First-principles data

The etch step (*Si)(*SiH)2Si(CH3) + H2O(g) → (*Si)(*SiH)Si(CH3)(OH) + *SiH2 (H2O breaking the Si-Si chain bond) on Si(110) with a monolayer of H (one on each outermost Si atom) (1.25 nm² slab model) was studied in transition-state theory on HSE06-D3(BJ)//r2SCAN+rVV10 with a ωB97M-V cluster correction (remark: r2SCAN+rVV10 missed its lab check on barriers), where its log10(r/s⁻¹) for barrier crossing per vacant site from the gas at 1 Torr and 25 °C equals -40.7, its log10(r/s⁻¹) for barrier crossing per vacant site from the gas at 1 Torr and 250 °C equals -22.4, its log10(r/s⁻¹) for barrier crossing per vacant site from the gas at 1 Torr and 600 °C equals -12.6 and its log10 of the forward rate constant (s⁻¹) at 25 °C, starting from the adsorbed reactant equals -34.6.
4H-SiC(000-1), with one H on each top C atom, after adsorbing 2.0 O per nm² (0.98 nm² cell) was studied in r2SCAN+rVV10 (remark: a rebuilt layer, which a real surface needn't reach; on the hexagonally stacked one of this polytype's two terraces; this method missed its lab check on level shifts), where its ΔV_vac relative to the unmodified surface, referenced to the bulk-like potential in the slab interior equals 0.54 eV.
An O atom (bonded to 2 In and 1 Ga; 3.80 Å from the defect) at interstitial H (charge -1; as a hydroxyl; nearest metals Ga at 2.4 Å, In at 2.4 Å, In at 2.5 Å, In at 2.7 Å and In at 3.5 Å) in amorphous In-Ga oxide (In:Ga = 3:1) was studied in LAK on r2SCAN geometries (remark: such values missed their lab check; a learned potential made the glass; metals trap two of the electrons, and in HSE06 such forms are almost never as stable as charge +1; includes a lasting rearrangement of the glass), where its nuclear quadrupole coupling constant C_Q of ¹⁷O equals 4.89 MHz.
An O atom (bonded to 1 In, 2 Ga and 1 Zn; 3.37 Å from the defect) at an O vacancy holding one H (charge -1; as H on metal; the missing O was bonded to 2 In, 1 Ga and 1 Zn; nearest metals Zn at 1.9 Å, In at 2.3 Å, In at 2.3 Å, Ga at 2.5 Å and In at 3.4 Å) in amorphous In-Ga-Zn oxide (In:Ga:Zn = 1:2:1) was studied in LAK on r2SCAN geometries (remark: such values missed their lab check; a learned potential made the glass; it may ionize in a larger cell; metals trap two of the electrons, and in HSE06 such forms are almost never as stable as charge +1; the sign means little, as η is near 1), where its nuclear quadrupole coupling constant C_Q of ¹⁷O equals -2.46 MHz.
Within r2SCAN-D4/SMD//B3LYP-D4, the aqueous cleavage of the Si-O bond of Si(OH)3-OPO(OH)2 (a cluster model of phosphosilicate glass) by two HF (reactants plus 3 explicit H2O, preformed etchant complex conc. 1 M, associative mechanism) (remark: this method missed its lab check; the change with temperature is unreliable) is found to have a per-bond log10 TST rate (rate in s⁻¹) for 1 M preassociated etchant at T = 80 °C of 8.5.
the dissociation of adsorbed HCOOH into adsorbed CHOH and O on CH2CHCH2-precovered Mo(110) (2.7 CH2CHCH2 per nm²) (lateral cell area: 1.12 nm²) was studied in optB88-vdW//rev-vdW-DF2 (remark: the same calculation in rev-vdW-DF2 missed its lab check on clean surfaces' barriers; an adsorbed state may be short-lived), where its reverse activation barrier from the separately adsorbed products equals 1.56 eV.
Within PBEsol, a 2-atom Bi cluster on bare Ge(100), with buckled dimers (p(2×2)) (lowest form found, unreacted with the surface) (remark: the same calculation in r2SCAN+rVV10 missed its lab check; may include a change of the surface itself) is found to have a cluster binding energy per atom vs. separated adatoms on the surface (positive = bound) of 0.64 eV and an energy cost of splitting off one atom as an isolated adatom of 1.27 eV.
Fe_{Ga}-P_{N} in wurtzite gallium nitride in No. 186 (charge +1, spin 2, about C3v symmetry, nucleus: Ga with 4 N at 1.94 to 1.99 Å, 4.76 Å from the atom with the most spin) was studied in HSE06 (remark: may be spin-contaminated; the isotropic part lacks core polarization), where its isotropic hf interaction constant a of ⁶⁹Ga equals 0.84 MHz and its Ga-69 dipolar hyperfine constant A_dip (A∥ = A_iso + 2A_dip) equals 0.48 MHz.
Within r2SCAN+rVV10, a C atom (in C9H17N2Zr; bonded to H, 2 C and Zr; one of 5 alike) of the adsorbed product of the step ZrCp(NMe2)3 → Zr(C5H5)(NMe2)2* + NMe2* on clean TiN(100) (areal coverage of 0.86 per square nanometer) (remark: the program warned about the relaxation's electronic state; the product may have lower forms) is found to have a d_C-H of 1.08 angstrom, a shortest C–C bond length of 1.42 angstrom, a max. C-C bond distance of 1.43 angstrom, a d_C-Zr of 2.50 angstrom and a vertical position with respect to the top non-H surface atom prior to adsorption of 3.1 angstrom.
Within r2SCAN, the B_{i} defect in WN (tungsten mononitride) in No. 221 (B at its preferred site, with 6 W in its coordination shell) is found to have a minimum B-W distance of 2.15 angstrom and a distance between the B atom and the closest W site of the perfect lattice of 2.05 angstrom.
Within detailed balance with unit sticking on optB88-vdW//rev-vdW-DF2, Mo(N(CH3)2)4 adsorbed on Si-terminated tetragonal MoSi2(112) (remark: the same calculation in rev-vdW-DF2 missed its lab check on binding energies; some starts fell apart, so it may be short-lived) is found to have a lg(k_des/s⁻¹) at T = 200 °C of -9.1, a lg(k_des/s⁻¹) at T = 300 °C of -3.5 and a lg(k_des/s⁻¹) at T = 400 °C of 0.4.
Within r2SCAN + Kubo-Greenwood on PBEsol geometries, Ar randomly substituted for Rh in Rh (rhodium) in No. 225 (defect-to-lattice-site ratio 5.8:100, frozen ions, orientationally averaged) is found to have a residual (zero-temperature) resistivity of 22.9 uOhm cm and a residual resistivity per unit defect concentration of 4.0 μΩ cm per % of sites.
A C atom (bonded to 3 H and C; 1.9 Å above the adsorbate-free surface's top heavy atom; one of 2 alike) of intact adsorbed SiH3(NiPr2) on pristine (0001) facet of β-phase Si3N4 (areal coverage of 0.67 per square nanometer) was studied in PBEsol ΔSCF on r2SCAN+rVV10 geometries (remark: not checked against measurements; the surface is metastable, as it has a lower form; at best metastable, as a reacted form is lower), where its BE(C 1s) − BE(C 1s, C bonded to 3 H and C in SiH3(NiPr2) gas) equals 0.61 eV.
the gas-phase dissociative ionization e⁻ + Mg(OiPr)2 → Mg(OiPr) + OiPr⁺ (rearranged) + 2 e⁻ was studied in ωB97M-V//ωB97X-D3(BJ) (remark: not checked against measurements), where its E_th (thermochemical, 0 K) equals 9.69 eV.
Within r2SCAN on HSE06 geometries, N_{As}-Se_{As} in zinc-blende gallium arsenide (charge 0, spin 1/2, about Cs symmetry, nucleus: As with 4 Ga at 2.44 to 2.50 Å, 2.5 Å from the atom with the most spin, mean of 2 alike) (remark: this charge is never the stable one; the cell is far too small for this state) is found to have an arsenic-75 quadrupolar coupling constant C_Q of 31.6 MHz and a spin density integrated over the atom's Voronoi cell of 0.030 electrons.
3C-SiC (F-43m) with Be on 3.12% of the C sites (1.5×10²¹ cm⁻³) (periodic array of neutral dopants, at the undoped r2SCAN lattice, site symmetry -42m, no spin-orbit coupling) was studied in TASK on r2SCAN geometries (remark: not checked against measurements; another form is close in energy, and other methods may prefer it; the valence band edge is ill-defined), where its theoretical centre of gravity of the lowest minority-spin impurity band in the gap above the valence-band edge equals 0.98 eV, its theoretical bottom of the lowest-lying minority-spin impurity band within the bandgap, relative to the VBM equals 0.72 eV, its theoretical top of the lowest impurity band in the minority-spin channel in the band gap, measured from the valence band maximum equals 1.26 eV, its filling of the lowest minority-spin dopant-induced band in the energy gap equals 100 %, its localisation on the Be atom of the lowest minority-spin in-gap impurity band equals 25 % and its projected weight on the beryllium dopant's neighbours of the lowest minority-spin impurity band in the band gap equals 29 %.